Simulation summary

Within r2SCAN, MgGa<sub>2</sub>SnO<sub>6</sub> [R3] is found to have an energy above the convex hull of 59 meV per atom, a cohesive energy of 4.95 eV/atom, a ρ of 6.04 g/cc and a ΔE<sub>f</sub> with SOC of -2.174 eV/atom.
SrCaCuO<sub>3</sub> [Imm2] was studied in r2SCAN, where its m<sub>e</sub>* along b equals 0.73 m_e, its electron effective mass along [001] equals 3.5 m_e and its electron effective mass along a equals 35 m_e.